Simulation summary

Ge2SnN4 (Pm) by PBE+D3(BJ) => conduction-band effective mass 0.19 mₑ
Al5P2As3 (R3m) by DFT-r2SCAN => conduction-band effective mass 0.33 mₑ
Mg2Cd2HgTe5 (C2) by DFT-r2SCAN => conduction-band effective mass 0.14 mₑ
TiSi3O8 (C222) by DFT-PBEsol => conduction-band effective mass 3.28 mₑ
Ge2SSe (Pmc2_1), two-dimensional crystal, 1 ML by DFT-PBEsol => conduction-band effective mass 0.27 mₑ
InBN2 (P3m1) by DFT-PBE => conduction-band effective mass 0.16 mₑ
SnGeO2, two-dimensional crystal by DFT-PBEsol => conduction-band effective mass 0.51 mₑ
Li4Ag4S3O (Imm2) by DFT-PBEsol => conduction-band effective mass 0.38 mₑ
BN (P-6m2), two-dimensional crystal, number of layers: 2 by rev-vdW-DF2 (remark: doubtful) => conduction-band effective mass 0.95 mₑ
CsRbLiInCl6 (R3m) by vdW-DF => conduction-band effective mass 0.82 mₑ
Sn2TiSiO8 (Immm) by MS2 => conduction-band effective mass 1.10 mₑ
CdTeMoO6 (P-42_1m), two-dimensional crystal, number of layers: 2 by DFT-r2SCAN => conduction-band effective mass 1.13 mₑ
Mg3Cd2BeZn2S8 (Cmm2) by DFT-PBE => conduction-band effective mass 0.22 mₑ
alpha-GeSe (Pnma), two-dimensional crystal, number of layers: 2 by rev-vdW-DF2 => conduction-band effective mass 0.17 mₑ
Sn3GeO4 (I4mm), sheet, 1 layer by rev-vdW-DF2 => conduction-band effective mass 0.45 mₑ
GeCrTe3 (R-3), two-dimensional crystal, 1 ML by PBE+D3(BJ) (remark: doubtful: the gap is so narrow that the bands may be inverted) => conduction-band effective mass 0.68 mₑ
ScAgP2S6 (P-31c), two-dimensional crystal, number of layers: 2 by PBE+D3(BJ) => conduction-band effective mass 2.31 mₑ
Sr2HfZrO6 (I4/m) by DFT-r2SCAN => conduction-band effective mass 0.67 mₑ
Cd2SeS (P-4m2) by PBE+D4 => conduction-band effective mass 0.08 mₑ
GaAl4As3Sb2 (R3m) by DFT (LDA) (remark: doubtful: the gap is so narrow that the bands may be inverted) => conduction-band effective mass 0.06 mₑ
K4Sn3Si9P12 (Pm) by DFT-PBE => conduction-band effective mass 0.47 mₑ
In2GeSiO7 (Cm) by revPBE => conduction-band effective mass 0.30 mₑ
Sr2ZnN2 (I4/mmm) by DFT-PBEsol => conduction-band effective mass 0.33 mₑ
PtPdSe2TeS, two-dimensional crystal by DFT-PBE => conduction-band effective mass 1.00 mₑ
CsRbBrI (I4/mmm) by DFT-PBEsol => conduction-band effective mass 0.29 mₑ
BiSbSeTe2 (Pm), two-dimensional crystal, 1 ML by r²SCAN+D3(BJ) => conduction-band effective mass 0.13 mₑ
BaSrZr2O6 (I-42m) by DFT-PBEsol => conduction-band effective mass 0.69 mₑ
Sn2PtS3Se3 (Cm) by DFT-PBE => conduction-band effective mass 0.74 mₑ
Pb2SnS2Se (P3m1) by DFT-r2SCAN (remark: doubtful) => conduction-band effective mass 0.14 mₑ
Cd3ZnTe3Se (Amm2) by DFT-r2SCAN => conduction-band effective mass 0.10 mₑ
MgSiO3 (C2/m) by DFT-PBE => conduction-band effective mass 0.38 mₑ
InGaS2 (R3m) by r²SCAN+D3(BJ) => conduction-band effective mass 0.19 mₑ